polar orthorhombic (Pca21) Hf0.5Zr0.5O2 with Er on 18.8% of the cation sites and compensating vacancies on 4.69% of the O sites, stress-free, one quasi-random Hf13Zr13Er6O61 cell, single domain, axis 1 the long one and 3 along the polarization as counted from fluorite | DFT-LDA (remark: not checked against measurements; the polar phase is strongly distorted; a more distorted form of the stress-free polar phase is lower; functionals disagree widely) | d33: -1.4 pm/V | d33,f (clamped film, along c): 0.62 pm/V
polar orthorhombic (Pca21) Hf0.5Zr0.5O2 with Sc on 6.25% of the cation sites and W on 3.12% of the cation sites, 0 GPa, Zr15Hf14Sc2WO64 quasirandom supercell, single configuration, single domain, 1-axis on the long axis, 3-axis on the polarization vector as defined from cubic fluorite | DFT-LDA (remark: not checked against measurements) | d33: -3.0 pm/V | d31: -1.8 pm/V | d32: -2.2 pm/V | d15: -2.3 pm/V | d24: 8.1 pm/V | d33,f (clamped film, along c): -4.33 pm/V
layer-ordered wurtzite AlN with Y on 16.7% of cation sites, all in every second (0001) cation layer, Al40Y8N48 supercell, cell relaxed to zero stress, no domain walls | GGA-PBEsol (remark: the same calculation in r2SCAN+rVV10 missed its lab check) | d33: 9.5 pm/V | d31: -4.0 pm/V | d15: -5.1 pm/V | d33,f (clamped film, along c): 6.11 pm/V
polar orthorhombic (Pca21) ZrO2 with Tm on 12.5% of the cation sites and compensating vacancies on 3.12% of the O sites, stress-free, one quasi-random Zr28Tm4O62 cell, single domain, axis 1 the long one and 3 along the polarization as counted from fluorite | r²SCAN (remark: not checked against measurements; the polar phase is strongly distorted; functionals disagree widely) | d33: 0.3 pm/V | d33,f (clamped film, along c): -0.28 pm/V
polar Pca2₁ phase of HfO2 with 6.25 cat.% Ti, 0 GPa, Hf30Ti2O64 quasirandom supercell, single configuration, single domain, 1-axis on the long axis, 3-axis on the polarization vector as defined from cubic fluorite | r²SCAN (remark: not checked against measurements) | d33: -1.9 pm/V | d31: -7.3 pm/V | d32: -2.1 pm/V | d15: -6.3 pm/V | d24: 6.1 pm/V | d33,f (clamped film, along c): -4.08 pm/V
Hf-doped wurtzite GaN with Hf on 18.8% of cation sites and charge-compensating vacancies on 6.25% of cation sites, σ = 0, monodomain, single SQS configuration, Ga36Hf9N48 | HSE (remark: the same calculation in r2SCAN+rVV10 missed its lab check; functionals disagree widely) | d33: 7.2 pm/V | d33,f (clamped film, along c): 4.58 pm/V
Ca/Zr co-substituted wurtzite GaN with cation-site fractions of 4.17% Ca and 4.17% Zr, σ = 0, monodomain, single SQS configuration, Ga44Ca2Zr2N48 | DFT-LDA (remark: the same calculation in r2SCAN+rVV10 missed its lab check) | d33: 4.4 pm/V | d31: -2.1 pm/V | d15: -3.8 pm/V | d33,f (clamped film, along c): 3.09 pm/V
wurtzite GaN alloyed with Er at 50% of the cation sites, σ = 0, monodomain, single SQS configuration, Ga24Er24N48 | r²SCAN+rVV10 (remark: this method missed its lab check; uncertain, as one strain is very soft) | d33: 35.5 pm/V | d31: -14.8 pm/V | d15: -3.0 pm/V
vacancy-compensated Dy-doped Pca2₁ Hf0.5Zr0.5O2, Dy on 12.5% of cation sites and vacancies on 3.12% of O sites, 0 GPa, Hf14Zr14Dy4O62 quasirandom supercell, single configuration, single domain, 1-axis on the long axis, 3-axis on the polarization vector as defined from cubic fluorite | DFT-LDA (remark: not checked against measurements; functionals disagree widely) | d33: -2.0 pm/V | d33,f (clamped film, along c): -2.01 pm/V
polar Pca2₁ phase of Hf0.5Zr0.5O2 with 6.25 cat.% Si, 0 GPa, Hf15Zr15Si2O64 quasirandom supercell, single configuration, single domain, 1-axis on the long axis, 3-axis on the polarization vector as defined from cubic fluorite | DFT-LDA (remark: not checked against measurements; uncertain, as one strain is very soft) | d33: -2.9 pm/V | d31: -2.9 pm/V | d32: -2.1 pm/V | d15: -3.0 pm/V | d24: 25.9 pm/V
B-doped wurtzite AlN (8.33% of cations replaced), dopants in full columns along [0001], Al44B4N48 supercell, cell relaxed to zero stress, no domain walls | r²SCAN (remark: the same calculation in r2SCAN+rVV10 missed its lab check) | d33: 4.7 pm/V | d31: -1.9 pm/V | d15: -1.7 pm/V | d33,f (clamped film, along c): 3.67 pm/V
polar orthorhombic (Pca21) Hf0.5Zr0.5O2 with Gd on 12.5% of the cation sites and Ta on 12.5% of the cation sites, stress-free, one quasi-random Hf12Zr12Gd4Ta4O64 cell, single domain, axis 1 the long one and 3 along the polarization as counted from fluorite | r²SCAN+rVV10 (remark: not checked against measurements) | d33: -3.3 pm/V | d31: -4.1 pm/V | d32: -2.2 pm/V | d15: -3.4 pm/V | d24: 8.7 pm/V | d33,f (clamped film, along c): -5.27 pm/V
vacancy-compensated Co-doped Pca2₁ ZrO2, Co on 3.12% of cation sites and vacancies on 1.56% of O sites, 0 GPa, Zr31CoO63 quasirandom supercell, single configuration, single domain, 1-axis on the long axis, 3-axis on the polarization vector as defined from cubic fluorite | r²SCAN (remark: not checked against measurements) | d33: -1.5 pm/V | d31: -3.8 pm/V | d32: -3.4 pm/V | d15: -4.0 pm/V | d24: 8.8 pm/V | d33,f (clamped film, along c): -3.63 pm/V
Zn/Hf co-substituted wurtzite GaN with cation-site fractions of 16.7% Zn and 16.7% Hf, σ = 0, monodomain, single SQS configuration, Ga32Zn8Hf8N48 | DFT-LDA (remark: the same calculation in r2SCAN+rVV10 missed its lab check) | d33: 9.8 pm/V | d31: -3.9 pm/V | d15: -3.8 pm/V | d33,f (clamped film, along c): 6.33 pm/V
Zn/Mo co-substituted wurtzite GaN with cation-site fractions of 6.25% Zn and 2.08% Mo, σ = 0, monodomain, single SQS configuration, Ga44Zn3MoN48 | DFT-LDA (remark: the same calculation in r2SCAN+rVV10 missed its lab check) | d33: 3.1 pm/V | d31: -1.6 pm/V | d15: -3.3 pm/V | d33,f (clamped film, along c): 2.20 pm/V
polar orthorhombic (Pca21) HfO2 with Er on 6.25% of the cation sites and compensating vacancies on 1.56% of the O sites, stress-free, one quasi-random Hf30Er2O63 cell, single domain, axis 1 the long one and 3 along the polarization as counted from fluorite | r²SCAN+rVV10 (remark: not checked against measurements) | d33: -2.1 pm/V | d31: -2.0 pm/V | d32: -2.0 pm/V | d15: -2.1 pm/V | d24: 6.6 pm/V | d33,f (clamped film, along c): -3.39 pm/V